Calculated properties

CaLaFeMoO6 (Pc) / r²SCAN+U / mass density 5.82 g/cm3 / energy relative to competing phases 17 meV atom⁻¹
As2OS2 (P4/nmm, #129) / HSE06+D3 / mass density 4.80 g/cm3 / energy relative to competing phases 241 meV atom⁻¹
Dy6Mn23 (Fm-3m, #225) / r²SCAN / mass density 7.23 g/cm3 / energy relative to competing phases -36 meV atom⁻¹ / density of states at the Fermi level 0.43 per eV per atom
MoN3Y (C2/c, #15) / r²SCAN / mass density 5.06 g/cm3 / energy relative to competing phases -63 meV atom⁻¹ / cohesive energy 5.94 eV per atom
Ag2AsRbS4 (I-42m, #121) / r²SCAN+rVV10 / mass density 4.40 g/cm3 / energy relative to competing phases -6 meV atom⁻¹ / cohesive energy 3.28 eV per atom
MnNi4 (Cmmm) / r²SCAN / mass density 8.72 g/cm3 / energy relative to competing phases 2 meV atom⁻¹ / cohesive energy 4.51 eV per atom / density of states at the Fermi level 0.55 per eV per atom
Dy3In3Pd2 (P-62m, #189) / r²SCAN+rVV10 / mass density 9.54 g/cm3 / energy relative to competing phases 25 meV atom⁻¹ / density of states at the Fermi level 0.52 per eV per atom
spinel Lu2MgSe4 / r²SCAN+rVV10 / mass density 6.18 g/cm3 / energy relative to competing phases -2 meV atom⁻¹ / cohesive energy 5.03 eV per atom
CHf4O (R-3m, #166) / r²SCAN+rVV10 / mass density 13.11 g/cm3 / energy relative to competing phases 188 meV atom⁻¹ / cohesive energy 7.42 eV per atom / density of states at the Fermi level 0.76 per eV per atom
La4P3Se (Cmmm) / r²SCAN+rVV10 / mass density 5.44 g/cm3 / energy relative to competing phases 0 meV atom⁻¹ / cohesive energy 5.77 eV per atom / density of states at the Fermi level 0.25 per eV per atom
BaIn (Cmcm, #63) / rev-vdW-DF2 / mass density 5.32 g/cm3 / energy relative to competing phases 51 meV atom⁻¹ / density of states at the Fermi level 0.72 per eV per atom
alpha-Bi2Se3 / r²SCAN+D4 / mass density 7.41 g/cm3 / energy relative to competing phases -73 meV atom⁻¹ [measured: density = 7.702 g/cm³ (293 K)]
Al2GaNi5 (Cmmm, #65) / r²SCAN / mass density 7.57 g/cm3 / energy relative to competing phases -5 meV atom⁻¹ / density of states at the Fermi level 0.49 per eV per atom
AlGeTe3 (R-3, #148) / r²SCAN+D4 / mass density 5.38 g/cm3 / energy relative to competing phases -5 meV atom⁻¹
Bi2Se7Sn4 (C2/m, #12) / r²SCAN+rVV10 / mass density 6.49 g/cm3 / energy relative to competing phases 58 meV atom⁻¹ / cohesive energy 3.32 eV per atom / density of states at the Fermi level 0.06 per eV per atom [measured: Bi2Se7Sn4 (cubic, Fm-3m): density = 6.254 g/cm³ (298 K)]
BaHgS2 (Pmc21, #26) / r²SCAN+rVV10 / mass density 6.01 g/cm3 / energy relative to competing phases -24 meV atom⁻¹ / cohesive energy 3.68 eV per atom [measured: density = 5.92 g/cm³ (measured density)]